DFT results

Task: estimate the ωB97M-V//ωB97X-D3(BJ) result for gaseous YH(NMe2)2 (name: bis(dimethylamido)hydridoyttrium).
Answer: energy of the relaxed cation relative to the cation at the neutral geometry -0.57 eV and change in anion energy upon geometry optimization from the neutral structure -0.21 eV